Compound, Symmetry, Case, Method, Remark, Result
tetragonal ScGe₂NbO₈, "I4̄m2, tetragonal", -, PBEsol, -, lowest optical phonon frequency at Γ (imaginary shown as negative) 94.78 cm^-1; mean high-frequency relative permittivity 5.078; orientation-averaged phonon thermal conductivity at 300 K 8.425 W m-1 K-1; κ_lat ⊥ c at 300 K 7.966 W m-1 K-1; lattice thermal conductivity κL along c at 300 K 9.342 W m-1 K-1; direction-averaged lattice contribution to the thermal conductivity at 300 K with every element isotopically pure 8.479 W m-1 K-1
tetragonal Rh₂FeTa, "P4/mmm, tetragonal", -, PBEsol, -, elastic stiffness c12 164.3 GPa; elastic stiffness c13 192.8 GPa; elastic stiffness c33 431.4 GPa; elastic stiffness c44 166.5 GPa; largest atomic spin magnetic moment 1.839 Bohr magnetons; VRH Poisson's ratio 0.266
monoclinic SnZnCu₂SeTe₃, "Cm, monoclinic", "biaxial ε∥ = +3%, (001) plane", PET-OMat-S (machine-learned potential), without LO-TO splitting, highest optical phonon frequency at Γ 186 cm^-1
tetragonal PdPtSc₂, "P4/mmm, tetragonal", -, PBEsol, -, mean atomic volume 17.4 A^3/atom
orthorhombic PtRh₃Mo₄, "Fmm2, orthorhombic", -, r²SCAN, -, "ρ_calc 12.59 g cm⁻³; average nearest-neighbor distance 2.709 angstrom; cell parameter a 5.464 angstrom; lattice parameter b 8.844 angstrom; unit-cell parameter c 9.687 angstrom; ⟨dNN⟩ (Rh site, 12-fold coordination) 2.747 angstrom"
cubic Li₉NSe₃, "Pm3̄m, cubic", -, PBEsol, -, harmonic mean of the directional hole effective masses 0.705 m0; Voigt–Reuss–Hill shear modulus 35.30 GPa; Young's modulus E in the Hill approximation 83.53 GPa; elastic stiffness c11 83.08 GPa; elastic stiffness c12 24.36 GPa
triclinic IrSc₄, "P1̄, triclinic", -, r²SCAN, -, calculated band gap Eg 0.00 eV
cubic RhPd₃, "Pm3̄m, cubic", -, vdW-DF2, -, D(E) averaged from about 0.2 eV below to about 0.2 eV above EF 2.245 states/eV per atom